Computed values

Compound  Space group  System  Theory  Remark  Result
Ge1 O4 Ti1  Cmmm, no. 65  +1.5% uniaxial strain along [001]  BLYP  -  energy relative to the unstrained cell 2.521 meV/atom; uniaxial stress, positive in tension 5.032 GPa
SrSiO3  Pm-3m  +3% uniaxial strain along [110]  TM  -  energy relative to the unstrained cell 10.32 meV/atom; uniaxial stress, positive in tension 10.93 GPa
Zn3CdSSe2Te  P1  +1.6% uniaxial strain along [001]  Stillinger-Weber (force field)  -  energy relative to the unstrained cell 1.704 meV/atom; uniaxial stress, positive in tension 1.390 GPa
As1 In4 N1 P1 Sb1  Cm, no. 8  +1.5% uniaxial strain along [010], other dimensions held  optB88-vdW  -  energy relative to the unstrained cell 1.452 meV/atom; uniaxial stress, positive in tension 1.145 GPa
ScGaAl2N4  Cmmm  -1.5% uniaxial strain along [100]  PBEsol  -  energy relative to the unstrained cell 2.647 meV/atom; uniaxial stress, positive in tension -6.125 GPa
Co4 N1  Pm-3m, no. 221  +0.8% biaxial strain in the (001) plane  SevenNet-l3i5 (machine-learned potential)  -  energy relative to the unstrained cell 0.888 meV/atom; mean in-plane stress, positive in tension 1.732 GPa
Ga1 N4 Sc3  Pmmm, no. 47  +2.4% biaxial strain in the (010) plane, other dimensions held  PET-OMat-S (machine-learned potential)  -  energy relative to the unstrained cell 17.41 meV/atom; mean in-plane stress, positive in tension 9.766 GPa
Ba1 Pt3  R-3m, no. 166  -3% uniaxial strain along [11-20]  MACE-MPA-0 (machine-learned potential)  -  energy relative to the unstrained cell 13.64 meV/atom; uniaxial stress, positive in tension -5.801 GPa
Be4 O3 S1  Amm2, no. 38  -2% biaxial strain in the (001) plane  r2SCAN+D3(BJ)  -  energy relative to the unstrained cell 7.933 meV/atom; mean in-plane stress, positive in tension -7.444 GPa
Al1 In3 P4  R3m, no. 160  +1.5% shear strain between [11-20] and [0001]  PBEsol  -  energy relative to the unstrained cell 0.515 meV/atom; shear stress 0.457 GPa
Al1 B3 Ga2 N2 P4  Cm, no. 8  +1.5% biaxial strain in the (001) plane  r2SCAN  -  energy relative to the unstrained cell 5.268 meV/atom; mean in-plane stress, positive in tension 4.186 GPa
MgZrIrIn  F-43m  +3% uniaxial strain along [110], other dimensions held  PBEsol  -  energy relative to the unstrained cell 11.19 meV/atom; uniaxial stress, positive in tension 6.503 GPa
Co3 Hf1 In3 Zn3 Zr2  Imm2, no. 44  +0.5% biaxial strain in the (001) plane  HSE06  -  energy relative to the unstrained cell 0.252 meV/atom; mean in-plane stress, positive in tension 0.489 GPa
Cd1 Se1 Te1 Zn1  Pmm2, no. 25  +2% biaxial strain in the (001) plane  PET-MAD-S 1.6 (machine-learned potential)  -  energy relative to the unstrained cell 3.703 meV/atom; mean in-plane stress, positive in tension 1.029 GPa
tetragonal BaWO4  -  +2% biaxial strain in the (001) plane  PBEsol  -  energy relative to the unstrained cell 4.231 meV/atom; mean in-plane stress, positive in tension 1.990 GPa
Ge1 Hf1 O4  Cmmm, no. 65  +3% biaxial strain in the (001) plane  rMS-RPBEl  -  energy relative to the unstrained cell 17.99 meV/atom; mean in-plane stress, positive in tension 9.149 GPa
Br1 Li10 N3  P-6m2, no. 187  +2% biaxial strain in the (0001) plane, other dimensions held  PBEsol  -  energy relative to the unstrained cell 3.065 meV/atom; mean in-plane stress, positive in tension 2.236 GPa
alpha-V2O5  -  -3% biaxial strain in the (100) plane  PBEsol  -  energy relative to the unstrained cell 8.516 meV/atom; mean in-plane stress, positive in tension -3.830 GPa
Al4P3As  Amm2  -1.5% biaxial strain in the (010) plane  r2SCAN  -  energy relative to the unstrained cell 5.503 meV/atom; mean in-plane stress, positive in tension -2.810 GPa
Al1 As1 In1 P1  Pmm2, no. 25  -0.75% uniaxial strain along [001]  PBEsol  -  energy relative to the unstrained cell 0.248 meV/atom; uniaxial stress, positive in tension -0.437 GPa
In2 N7 Sc3 Y2  R3m, no. 160  -1.5% biaxial strain in the (0001) plane  r2SCAN+D3(BJ)  -  energy relative to the unstrained cell 8.015 meV/atom; mean in-plane stress, positive in tension -7.003 GPa
Ba1 O3 Zr1  I4/mcm, no. 140  +3% biaxial strain in the (001) plane, other dimensions held  r2SCAN  doubtful  energy relative to the unstrained cell 30.24 meV/atom; mean in-plane stress, positive in tension 10.10 GPa
beta-SrCN2  -  +5.4% shear strain between [11-20] and [0001]  r2SCAN  -  energy relative to the unstrained cell 0.648 meV/atom; shear stress 0.245 GPa
kesterite-type Cu2ZnGeTe4  -  +1% biaxial strain in the (110) plane, other dimensions held  BEEF-vdW  -  energy relative to the unstrained cell 1.693 meV/atom; mean in-plane stress, positive in tension 0.975 GPa
ilmenite-type LiNbO3  R-3, no. 148  +2% biaxial strain in the (11-20) plane  PBEsol  -  energy relative to the unstrained cell 3.940 meV/atom; mean in-plane stress, positive in tension 2.736 GPa
Cd1 Mg1 S1 Se1  Pmm2, no. 25  +1.6% biaxial strain in the (010) plane, other dimensions held  PBEsol  -  energy relative to the unstrained cell 4.378 meV/atom; mean in-plane stress, positive in tension 1.844 GPa
Ag1 Ba1 Bi1 Sr1  F-43m, no. 216  +1.5% biaxial strain in the (111) plane  PBEsol  -  energy relative to the unstrained cell 2.860 meV/atom; mean in-plane stress, positive in tension 0.904 GPa
Ga1 In1 S1 Te1  P-3m1, no. 164  -1.5% biaxial strain in the (0001) plane, other dimensions held  LDA  -  energy relative to the unstrained cell 3.749 meV/atom; mean in-plane stress, positive in tension -1.553 GPa
B20 RuGe  -  -2% uniaxial strain along [001]  PBEsol  -  energy relative to the unstrained cell 2.983 meV/atom; uniaxial stress, positive in tension -3.473 GPa
Cd5 S1 Te4  R3m, no. 160  +1.6% uniaxial strain along [1-100], other dimensions held  PBEsol  -  energy relative to the unstrained cell 1.672 meV/atom; uniaxial stress, positive in tension 1.032 GPa
zinc-blende SiGe  F-43m  +3.6% biaxial strain in the (111) plane, other dimensions held  PET-OMAD-S (machine-learned potential)  -  energy relative to the unstrained cell 30.57 meV/atom; mean in-plane stress, positive in tension 5.910 GPa
InGaPSb  Pmm2  +1% biaxial strain in the (100) plane  PBEsol  -  energy relative to the unstrained cell 1.944 meV/atom; mean in-plane stress, positive in tension 1.203 GPa